Pbcn V2C(111) on F-43m HoAuSn(100) by r²SCAN+rVV10 (remark: this method failed a lab check: work of separation) => work of separation 2.65 J m⁻²
lanthanum oxyorthosilicate (100)/magnesium sulfide (100) by r²SCAN+rVV10 => work of separation 0.902 J m⁻², shortest nearest-neighbour distance across the interface 2.01 Å, interfacial dipole -1.62 eV
BiCuS₂(001)/rhombohedral copper aluminum oxide (01-12) heterojunction by r²SCAN+rVV10 with HSE06 band edges => band offset VBM(BiCuS₂) − VBM(CuAlO₂) 0.423 eV, band offset CBM(BiCuS₂) − CBM(CuAlO₂) -1.87 eV
vertical SrFI/HfSSe heterostructure of monolayers by r²SCAN+rVV10 => interlayer binding energy per unit area 10.7 meV Å⁻², d_interlayer 3.64 Å, interfacial dipole -0.0937 eV
Ta3Pt on amorphous HfO2 by r2SCAN (remark: a learned potential made the glass) => vacuum work function of the electrode cleaved from the insulator 4.09 eV, unrelaxed work of adhesion 3.67 J m⁻²
zinc gallate (110)/lithium cobalt oxide (10-14) heterojunction by r²SCAN+rVV10 with HSE06 band edges => band offset VBM(ZnGa₂O₄) − VBM(LiCoO₂) -1.24 eV, band offset CBM(ZnGa₂O₄) − CBM(LiCoO₂) -1.07 eV
titanium nitride (100)/potassium oxide (111) by r²SCAN+rVV10 => shortest nearest-neighbour distance across the interface 2.93 Å, interfacial dipole 0.936 eV
silica(001) [P4₃2₁2]/zinc-blende boron nitride (110) heterojunction by r²SCAN+rVV10 with HSE06 band edges => band offset VBM(SiO₂) − VBM(BN) -0.955 eV, band offset CBM(SiO₂) − CBM(BN) 0.844 eV
indium fluoride (01-12)/lanthanum borate (100), coincidence cell 2 by r²SCAN+rVV10 => work of separation 1.33 J m⁻², shortest nearest-neighbour distance across the interface 2.08 Å, interfacial dipole 0.825 eV
hexagonal Ba₃KN [P6₃/mmc] by r2SCAN => relative mass increase Δm/m0 for the first Mg uptake step 7.8 %
sodium(100)/beryllium oxide (10-10) interface by r²SCAN+rVV10 with HSE06 band edges (remark: this method failed a lab check: a barrier's change between two metals on one substrate) => electron injection barrier 3.57 eV, hole injection barrier 6.02 eV
Pb(111) on ZnWO4(010) (wolframite structure) by r²SCAN+rVV10 (remark: this method failed a lab check: a work of adhesion's change between two substrates) => work of separation 0.440 J m⁻², interfacial work of adhesion (bounded above by 2γ of the metal) 0.438 J m⁻², wetting angle 93.4 deg
P63/mmc PtSn(10-10) on R-3c AlF3(11-20) by r²SCAN+rVV10 (remark: this method failed a lab check: work of separation) => work of separation 0.177 J m⁻²
interface between iridium and InAlAs₂(110) by r2SCAN => energy per unit interface area 0.925 J m⁻²
SrMg₂Sb₂(0001)/lanthanum fluorosulfide (001) by r²SCAN+rVV10 => work of separation 0.712 J m⁻², shortest nearest-neighbour distance across the interface 2.49 Å, interfacial dipole -0.357 eV
F-43m CuCl(110) on P63mc AlN(11-20) by r²SCAN+rVV10 with HSE06 band edges => band offset VBM(CuCl) − VBM(AlN) 1.68 eV, band offset CBM(CuCl) − CBM(AlN) -1.60 eV
aluminum(110)/yttrium niobate (010) by r²SCAN+rVV10 (remark: this method failed a lab check: work of separation) => work of separation 0.796 J m⁻²
cubic germanium telluride (100)/potassium uranate (001) by r²SCAN+rVV10 => work of separation 0.329 J m⁻², shortest nearest-neighbour distance across the interface 3.40 Å, interfacial dipole 0.788 eV
indium fluoride (0001)/potassium antimonide (0001) heterojunction by r²SCAN+rVV10 with HSE06 band edges => band offset VBM(InF₃) − VBM(K₃Sb) -5.96 eV, band offset CBM(InF₃) − CBM(K₃Sb) -0.392 eV
TiW(111) [bcc (111)]/tin sesquisulfide (001) by r²SCAN+rVV10 => shortest nearest-neighbour distance across the interface 2.34 Å, interfacial dipole -1.72 eV
Hf₃AlN(001)/SrGa₄O₇(110) by r²SCAN+rVV10 (remark: this method failed a lab check: work of separation) => work of separation 2.54 J m⁻²
P-4m2 InGaAs2(100) [zincblende (110)] on R-3m Sr2NBr(10-14), fit 2 by r²SCAN+rVV10 with HSE06 band edges => band offset VBM(InGaAs₂) − VBM(Sr₂NBr) 0.785 eV, band offset CBM(InGaAs₂) − CBM(Sr₂NBr) -1.53 eV
strontium dialuminate (110)/hexagonal molybdenum disulfide (0001) by r²SCAN+rVV10 => work of separation 0.440 J m⁻², shortest nearest-neighbour distance across the interface 2.51 Å, interfacial dipole 0.0754 eV
MgAl₂Se₄(0001)/tungsten diselenide (0001) by r²SCAN+rVV10 => work of separation 0.251 J m⁻², shortest nearest-neighbour distance across the interface 3.67 Å, interfacial dipole -0.0660 eV